MoSi2-type AlAu$_{2}$ (101) surface, 12.4 Å film; MS0; density of states within about 0.2 eV of the Fermi energy 0.241 states/eV per atom
GaCs$_{3}$F$_{6}$ (11-20) surface (space group R-3), 10.1 Å film; r2SCAN meta-GGA (remark: doubtful: the cells may differ in a second way, such as a distortion that only some of them made, so their differences needn't come from the stated change); electron affinity 1.21 eV
RuCu$_{7}$V (space group Imm2); r²SCAN+D3(BJ)-ATM (remark: doubtful: it includes the strain energy of another functional's geometry); E$_{f}$ 0.10 eV atom⁻¹
PdTa$_{4}$ (010) surface (space group Fmmm), 4.5 Å film; HSE06 hybrid DFT; density of states within about 0.2 eV of the Fermi energy 0.731 states/eV per atom
Ba2PdCuN (space group P4/mmm), C substituting for N, 1 in 6; HSE06 hybrid DFT; density of states within about 0.4 eV of the Fermi energy 0.222 states/eV per atom
NbP$_{2}$ (010) surface (space group C2/m), 6.5 Å film; vdW-DF3-opt2 (remark: doubtful); work function φ 4.84 eV
BaRu2AsP (space group I4mm), Pb substituting for As, 1 in 5; GGA-PBEsol; density of states within about 0.4 eV of the Fermi energy 0.404 states/eV per atom
Na2TiTeO6 (space group R-3), (11-20) surface, 5.4 Å film; HISS; ionization energy 7.80 eV
Fe$_{11}$Si$_{5}$ (space group Pm-3m), Cu-for-Fe substitution (Cu$_{Fe}$) (next to 3 Fe and 5 Si), 1 in 22; r2SCAN meta-GGA; density of states within about 0.4 eV of the Fermi energy 0.695 states/eV per atom; DOS spin polarization near E$_{F}$ -22.15 %; total spin magnetic moment of the cell 37.51 μB; maximum spin magnetic moment on a single atom 2.737 μB
PtZrSi (space group P6$_{3}$mc); GGA-PBEsol (remark: without LO-TO splitting); highest-frequency Γ mode without LO–TO splitting 322 1/cm
Au$_{6}$Pd$_{2}$SrBa$_{7}$ (space group Fmm2); r2SCAN meta-GGA; calculated bandgap 0.00 eV
Ni$_{6}$Si$_{7}$Ge (space group Pm); PET-OMat-S (machine-learned potential); aggregate shear-wave velocity V$_{S}$ 2.844 km s⁻¹; Debye temperature derived from elastic moduli 403.1 K
V$_{2}$AlTiC$_{4}$ (space group P-1), neutral missing vanadium atom (Va$_{V}$), 32-atom cell, from the pure elements; HSE06 hybrid DFT (remark: doubtful: it includes the strain energy of another functional's geometry); energy of formation 7.51 eV
AlInGa2As4 (space group P-42m); MS2 (remark: doubtful: it includes the strain energy of another functional's geometry); ΔH$_{mix}$ relative to AlGa$_{3}$As$_{4}$ (P-43m) and AlIn$_{3}$As$_{4}$ (P-43m) 11.76 meV atom⁻¹
Ga$_{2}$SrB$_{2}$O$_{7}$ (space group Cmcm), neutral missing Ga atom (v$_{Ga}$), 48-atom cell; PBEsol+D3(BJ); calculated largest eigenvalue gap in the neighborhood of the Fermi level 3.411 eV; calculated highest occupied to lowest unoccupied eigenvalue gap 0.000 eV
WPd8 (space group I4/mmm), (110) surface, 11.6 Å film; GGA-PBEsol; density of states within about 0.2 eV of the Fermi energy 0.821 states/eV per atom